Simulation summary

Within HSE, a tellurium-for-oxygen substitution in monoclinic hafnium dioxide in #14 (charge +1, spin 1/2, on the O site with 3 Hf at a mean 2.08 Å, about C1 symmetry, nucleus: O with 3 Hf at 2.05 to 2.16 Å, 3.18 Å from the atom with the most spin) (remark: this charge is never the stable one) is found to have a ¹⁷O A_iso of -9.16 MHz, a ¹⁷O anisotropic hfi parameter (A∥ − a)/2 of -3.41 MHz, an oxygen-17 quadrupole coupling constant (QCC) of -0.96 MHz, an EFG asymmetry (Vxx − Vyy)/Vzz of 0.46, a Voronoi spin population of the atom of 0.033 electrons and an atomic s spin population ρs (PAW sphere) of 0.001 electrons.